Calculated properties

1. Zn3Cu2S4 (Cmm2, #35): r²SCAN+rVV10 volume 18.2 Å³/atom
2. CoNiYO4 (Pmmn, #59): r²SCAN+U volume 11.2 Å³/atom
3. Al10Co3Fe7 (P2/m, #10): DFT (PBEsol) volume 11.4 Å³/atom
4. InCoF7 (P1, #1): r²SCAN+U+rVV10 volume 13.7 Å³/atom
5. Ag2Be2SnS5 (P-3m1): r²SCAN+rVV10 volume 18.6 Å³/atom
6. MnTl3O4 (P63, #173): r²SCAN+U+rVV10 volume 19.1 Å³/atom
7. CuPdNiLa (Pmma, #51): r²SCAN+rVV10 volume 17.2 Å³/atom
8. ZrGa3O6 (R-3m, #166): DFT (r2SCAN) volume 12.7 Å³/atom
9. NaFe4In5Mo6O32 (P1): r²SCAN+U volume 11.6 Å³/atom
10. Ta2BiS7 (P21/m, #11): r²SCAN+rVV10 volume 22.2 Å³/atom
11. NbPd3Te3 (P21/m): r²SCAN+rVV10 volume 23.2 Å³/atom
12. ReMgO3 (R3c, #161): DFT (r2SCAN) volume 10.7 Å³/atom
13. CuNiSc2 (P21/m, #11): DFT (r2SCAN) volume 17.0 Å³/atom
14. MnNiO3 (R3c, #161): r²SCAN+U volume 9.4 Å³/atom
15. MgZnBeS3 (Cm): r²SCAN+rVV10 volume 17.0 Å³/atom
16. silver tetraiodocadmate (I-42m, #121): r²SCAN+rVV10 volume 36.6 Å³/atom